{"compound": "Rh/1T-PtS2 monolayer with one upper-face S monovacancy (one Rh atom, no substrate)", "system": "adsorbed from above, 47-atom sheet supercell", "method": "HSE06+rVV10 on r²SCAN+rVV10 geometries", "E_HOMO − E_vac (atom side) [eV]": -6.70, "E_LUMO vs. vacuum level on the side with the atom [eV]": -4.60}
{"compound": "one Au atom on free-standing monolayer 1T-PtSe2 with one Se vacancy in the upper face", "system": "where it lands from above, in a periodic sheet of 47 atoms", "method": "r²SCAN+rVV10", "E_HOMO − E_vac (atom side) [eV]": -4.69, "E_LUMO vs. vacuum level on the side with the atom [eV]": -4.46}
{"compound": "free-standing monolayer 1H-MoS2 with a 21.8° tilt boundary of pentagons and heptagons, with Mo-Mo bonds", "system": "periodically repeated sheet, 120 atoms in the repeat unit", "method": "HSE06+rVV10 on r²SCAN+rVV10 geometries", "remark": "the cell has a second, opposite boundary", "top filled electronic level, measured from the vacuum level [eV]": -5.77, "energy of the lowest unoccupied state referenced to the vacuum level [eV]": -5.17}
{"compound": "individual Pt atom on a free-standing 1H-WSe2 monolayer in which O occupies one Se site of the upper Se plane", "system": "adsorbed from above, 81-atom sheet supercell", "method": "r²SCAN+rVV10", "E_HOMO − E_vac (atom side) [eV]": -5.19, "E_LUMO vs. vacuum level on the side with the atom [eV]": -3.68}
{"compound": "isolated K atom on substrate-free 1H-WS2 single layer with a same-side S vacancy pair on nearest-neighbour sites of the upper face", "system": "adsorbed from above, 79-atom sheet supercell", "method": "r²SCAN+rVV10", "E_HOMO − E_vac (atom side) [eV]": -4.27, "E_LUMO vs. vacuum level on the side with the atom [eV]": -3.88}
{"compound": "one Ir atom on free-standing monolayer 1H-WS2 with one W vacancy", "system": "where it lands, in a periodic sheet of 80 atoms", "method": "r²SCAN+rVV10", "E_HOMO − E_vac (atom side) [eV]": -5.29, "E_LUMO vs. vacuum level on the side with the atom [eV]": -4.75}
{"compound": "single Sc atom on unsupported monolayer hexagonal BN with a six-atom ring hole passivated by 6 H, one per rim atom", "system": "adatom at its adsorption site, supercell with 72 sheet atoms", "method": "r²SCAN+rVV10", "E_HOMO − E_vac (atom side) [eV]": -3.49, "E_LUMO vs. vacuum level on the side with the atom [eV]": -2.28}
{"compound": "single Sb adatom on a free-standing pristine GaSe monolayer", "system": "adatom at its adsorption site, supercell with 64 sheet atoms", "method": "r²SCAN+rVV10", "E_HOMO − E_vac (atom side) [eV]": -5.48, "E_LUMO vs. vacuum level on the side with the atom [eV]": -3.61}
{"compound": "one Au adatom on free-standing monolayer h-BN with a four-atom hole (one N and its three neighbours) whose 6 rim atoms are replaced by O", "system": "adatom at its adsorption site, supercell with 68 sheet atoms", "method": "HSE06+rVV10 on r²SCAN+rVV10 geometries", "E_HOMO − E_vac (atom side) [eV]": -4.95, "E_LUMO vs. vacuum level on the side with the atom [eV]": -3.19}
{"compound": "Mo/1T-HfSe2 monolayer with one upper-face Se monovacancy (one Mo atom, no substrate)", "system": "adsorbed from above, 47-atom sheet supercell", "method": "HSE06+rVV10 on r²SCAN+rVV10 geometries", "E_HOMO − E_vac (atom side) [eV]": -5.59, "E_LUMO vs. vacuum level on the side with the atom [eV]": -4.55}
{"compound": "single Ru adatom on freestanding single-layer h-BN with an B-centred tetravacancy (central B and its three neighbours removed)", "system": "adatom at its adsorption site, supercell with 68 sheet atoms", "method": "r²SCAN+rVV10", "E_HOMO − E_vac (atom side) [eV]": -4.52, "E_LUMO vs. vacuum level on the side with the atom [eV]": -2.99}
{"compound": "single Ti atom on freestanding pristine monolayer 1H-MoTe2", "system": "adatom at its adsorption site, supercell with 63 sheet atoms", "method": "HSE06+rVV10 on r²SCAN+rVV10 geometries", "E_HOMO − E_vac (atom side) [eV]": -3.99, "E_LUMO vs. vacuum level on the side with the atom [eV]": -3.36}
{"compound": "one Pt atom on free-standing monolayer 1T-HfSe2 with two Se vacancies, one in each face and as close as they can be", "system": "where it lands, in a periodic sheet of 46 atoms", "method": "r²SCAN+rVV10", "E_HOMO − E_vac (atom side) [eV]": -4.87, "E_LUMO vs. vacuum level on the side with the atom [eV]": -4.75}
{"compound": "one Ag atom on free-standing pristine monolayer h-BN, at 4% biaxial tension", "system": "where it lands, in a periodic sheet of 72 atoms", "method": "HSE06+rVV10 on r²SCAN+rVV10 geometries", "E_HOMO − E_vac (atom side) [eV]": -4.52, "E_LUMO vs. vacuum level on the side with the atom [eV]": -2.99}
{"compound": "individual Ir atom on a free-standing 1H-WSe2 monolayer in which O occupies one Se site of the upper Se plane", "system": "adsorbed from above, 81-atom sheet supercell", "method": "r²SCAN+rVV10", "E_HOMO − E_vac (atom side) [eV]": -5.03, "E_LUMO vs. vacuum level on the side with the atom [eV]": -4.33}
{"compound": "single Hf atom on freestanding 1H-MoS2 monolayer with an S divacancy formed by removing the top and bottom S atoms of one column", "system": "adatom at its adsorption site, supercell with 79 sheet atoms", "method": "r²SCAN+rVV10", "E_HOMO − E_vac (atom side) [eV]": -5.51, "E_LUMO vs. vacuum level on the side with the atom [eV]": -4.31}